Calculated properties

[r²SCAN+rVV10 on rescaled r²SCAN geometries] RuO2 (space group P42/mnm), C trapped at a vacancy of Ru, C next to 3 O (remark: not checked against measurements; run without spin, though r2SCAN would give the crystal moments): vacancy trapping energy of interstitial carbon neglecting zero-point energy (positive when trapping is favorable) = 4.37 eV, energy released when the vacancy captures an interstitial C atom (positive if exothermic, with r²SCAN zero-point correction) = 4.36 eV
[PBEsol on rescaled r²SCAN geometries] tungsten mononitride (space group Pm-3m, cubic), bound C–vacancy pair, with the vacancy on the N site,, carbon with 4 W in its first coordination shell (remark: not checked against measurements): vacancy trapping energy of interstitial carbon neglecting zero-point energy (positive when trapping is favorable) = 1.04 eV, energy released when the vacancy captures an interstitial C atom (positive if exothermic, with r²SCAN zero-point correction) = 1.03 eV
[r²SCAN+rVV10 on rescaled r²SCAN geometries] rhodium silicide (space group Pnma, orthorhombic), bound C–vacancy pair, with the vacancy on the Si site,, carbon with 5 Rh in its first coordination shell (remark: not checked against measurements): vacancy trapping energy of interstitial carbon neglecting zero-point energy (positive when trapping is favorable) = 2.23 eV, energy released when the vacancy captures an interstitial C atom (positive if exothermic, with r²SCAN zero-point correction) = 2.28 eV